[PBEsol] Pb₃Si₅ (space group Pmm2), +2% biaxial strain parallel to (001): density of states within about 0.2 eV of the Fermi level = 0.248 states/eV per atom, mean in-plane stress, positive in tension = 1.207 GPa
[PBE] Lu₃NiGa₅ (space group P6̄2m): density of states within about 0.2 eV of the Fermi level = 0.274 states/eV per atom